Computed values

Q: What does rev-vdW-DF2 give for solid Bi2(Et)4Te (molecular crystal, space group P43212, 4 formula units per primitive cell) (remark: this method missed its lab check on differences between like compounds)?
A: The zero-point energy change on sublimation is -2.4 kJ/mol.

Task: estimate the rev-vdW-DF2 result for the sublimation Zr2(thd)2(OiPr)6(s) → Zr2(thd)2(OiPr)6(g) (molecular crystal, space group P-1, 1 formula unit per primitive cell, an ordered model of a disordered crystal) (remark: this method missed its lab check on differences between like compounds).
Answer: zero-point energy change on sublimation -1.7 kJ/mol